Computed values

[transition-state theory on r2SCAN+rVV10] single adatom of Ru on Cu(111) with one quarter of its top-layer sites taken by Sb (remark: not checked against measurements; the adatom is metastable, as it's lower once it enters or rearranges the surface; the added element's arrangement is assumed; the prefactor is assumed, and may be tenfold off): kex per path, adatom ↔ surface atom (T = 25 °C) = 0.018 s⁻¹